Simulation summary

Within r2SCAN+rVV10, polar Pca2₁ ZrO2 containing Mg on 3.12% of cation sites together with compensating O-site vacancies on 1.56% of O sites ((001) film, +1% biaxial strain, Zr31MgO63 SQS cell, homogeneous polarization switching via the tetragonal phase) (remark: this method missed its lab check; real films switch at far lower fields) is found to have an intrinsic coercive field from the maximum slope of the switching path, forward of 8.5 MV/cm and a backward-switching intrinsic E_c, from the steepest gradient of the energy–polarization path of 6.8 MV/cm.
Within r2SCAN meta-GGA, substitutional H on an O site (H_O) in low-density amorphous InGaZnO4 (5.24 g/cm³) (H attached to both In (1.78 Å) and Zn (1.88 Å), 2.44 Å from the closest O, charge state q = 0) (remark: a learned potential made the glass) is found to have a Bader charge of H of -0.45 e.
Within rev-vdW-DF2, CH2CHCHCH* dissociation to CHCHCHCH* + H* at the (110) surface of molybdenum is found to have a transition-state C–H bond length for the bond being broken of 1.54 Å, a transition-state imaginary-mode wavenumber with immobile slab atoms, sign dropped of 1009 cm⁻¹, a net adsorbate charge at the transition state from Bader analysis of -1.51 e and a ΔZPE‡ (forward) of -0.13 eV.
The reaction Al* + F* + Ga(NMe2)3(g) → Al(NMe2)* + GaF(NMe2)2(g) at a top Al atom (originally bonded to 5 F) on α-AlF3(11-20) (1.39 nm² cell) was studied in r2SCAN+rVV10 (remark: not checked against measurements), where its reaction energy for uptake of the ligand equals -0.06 eV.
Within binary-encounter-Bethe (BEB) theory on Hartree-Fock orbitals with an ωB97M-V threshold, gaseous BH (name: boron monohydride) (remark: not checked against measurements) is found to have an electron-impact total ionization cross section (TICS) at 10 eV of 0.0439 Å², an electron-impact total ionization cross section (TICS) at 12 eV of 0.402 Å², an electron-impact total ionization cross section (TICS) at 15 eV of 0.882 Å², an electron-impact total ionization cross section (TICS) at 20 eV of 1.53 Å², an electron-impact total ionization cross section (TICS) at 30 eV of 2.38 Å² and an electron-impact total ionization cross section (TICS) at 50 eV of 2.86 Å².
The reaction O-SiH(NMe2)2* + NH2 → O-SiH(NMe2)(NMeCH2)* + NH3 (hydrogen abstraction by a radical; following O-H* + SiH(NMe2)3 → O-SiH(NMe2)2* + HNMe2; the grafted Si is bonded to one O of the surface) on α-cristobalite SiO2(101) with 4.9 single silanols per nm² (1.63 nm² cell) was studied in rev-vdW-DF2//r2SCAN+rVV10 (remark: not checked against measurements; no other adsorption site was searched), where its energy of adsorption of the unreacted species (exothermic taken as negative) equals -0.27 eV.
H loss from adsorbed Mo(NH) to give MoN* and H* on β-Mo2N(001) with Mo/N termination was studied in harmonic transition-state theory on rev-vdW-DF2 (remark: this method missed its lab check on barriers; the program warned about an electronic state), where its log10 of the forward rate coefficient in s⁻¹ at 200 °C equals 4.5, its log10 of the forward rate coefficient in s⁻¹ at 300 °C equals 6.0 and its log10 of the forward rate coefficient in s⁻¹ at 400 °C equals 7.0.
gaseous SiMe2(OMe)⁺ (singlet, cation of: methoxodimethylsilicon) was studied in ωB97X-D3(BJ), where its zero-point energy E_ZP equals 3.183 eV.
rock salt AlN with Zn on 6.25% of the cation sites and Mo on 2.08% of the cation sites (stress-free, one quasi-random Al44Zn3MoN48 cell) was studied in r2SCAN+rVV10, where its effective coordination number of N equals 5.9 and its average first-shell bond length of N equals 2.027 Å.
Within r2SCAN-D4//ωB97X-D3(BJ), the oxidative addition step Ir(acac)(CO) (g) + CH3CH2I (g) → Ir(C2H5)(acac)I(CO) (g) (acac: acetylacetonate) (remark: the same calculation in ωB97M-V missed its lab check on transition metals' reaction enthalpies) is found to have an enthalpy change of the reaction at 298 K of -246.9 kJ mol⁻¹.
The band of the O-H stretch of weakly hydrogen-bonded OH bonded to two Al (one mode per cell) at the reacting site before the step O-HfCl3* + H2O → O-HfCl2(OH)* + HCl (earlier: HfCl4 binds at O-H and loses Cl as HCl) on hydroxylated α-Al2O3(0001) slab bearing 15.3 bridging OH per square nanometer of surface (slab model with a cell area of 1.4 nm²) was studied in DFT (PBEsol) (remark: not checked against measurements), where its IR intensity per cell with the field normal to the surface equals 84 km/mol.
aqueous-phase H3PO4 attack cleaving the B–O linkage of a B(OH)2-OSi(OH)3 cluster representing borosilicate glass (extra explicit waters: 3, etchant: 1 M, mechanism: associative) was studied in ωB97M-V/SMD//B3LYP-D4 (remark: this method missed its lab check), where its free energy of activation ΔG_act (25 °C, max. rise from reactants or any prior minimum) equals 51.5 kJ mol⁻¹, its per-bond log10 TST rate (rate in s⁻¹) for 1 M etchant at T = 25 °C equals 3.8 and its log_10 of the second-order transition-state theory rate constant per bond in M⁻¹ s⁻¹ (25 °C, dilute limit) equals 3.8.
Within HSE06 on r2SCAN geometries, an O atom (bonded to 4 Zn; 3.98 Å from the defect) at an O vacancy holding two H (charge +2; as one H on metal and a hydroxyl; the missing O was bonded to 2 In and 2 Zn; nearest metals In at 2.0 Å, Zn at 2.5 Å, In at 2.8 Å, Zn at 3.1 Å and Zn at 3.5 Å) in In-Ga-Zn oxide (amorphous, 1:1:2 metal atomic ratio) (remark: such values missed their lab check; a learned potential made the glass) is found to have a NQCC C_Q for ¹⁷O of 1.94 MHz.
A surface Si atom (bonded to 3 Co and 2 Si, and to N of the adsorbate; level with the adsorbate-free surface's top heavy atom; one of 3 alike) beside intact adsorbed Ti(NMe2)4 on clean CoSi2(111) surface with Si–Co–Si trilayer termination (areal coverage of 0.91 per square nanometer) was studied in r2SCAN on r2SCAN+rVV10 geometries, where its Bader charge on Si in the ground state equals 0.96 e and its Bader charge of Si with the core hole (hole charge included) equals 0.10 e.
Within DFT-LDA, Zn/Mo co-substituted Pca2₁ ZrO2 (Zn on 3.12% of cation sites, Mo on 3.12% of cation sites) (no applied stress, one SQS realization with cell contents Zr30ZnMoO64) (remark: not checked against measurements) is found to have a K_VRH of 212 GPa and a Hill average of the shear modulus, μ_H of 102 GPa.
a three-coordinated Si dangling-bond site (all three neighbours O) near the interface of SiO2 on a Si(001) substrate, interface model 2 (2.6 Å into the amorphous SiO2 from interface 1, total charge 0, reaction: Si-H + HCl → Si-Cl + H2) was studied in HSE06 + transition-state theory with a kT/h prefactor (remark: one path at one site in one model; not checked against measurements), where its log₁₀ of the forward reaction rate (s⁻¹) including zero-point energy at 125 °C equals -11.5, its log₁₀ of the forward reaction rate (s⁻¹) including zero-point energy at 400 °C equals -1.3, its log10 k_−1 (k_−1 in s⁻¹, reverse step, ZPE-corrected) at 125 °C equals -17.4 and its log10 k_−1 (k_−1 in s⁻¹, reverse step, ZPE-corrected) at 400 °C equals -4.8.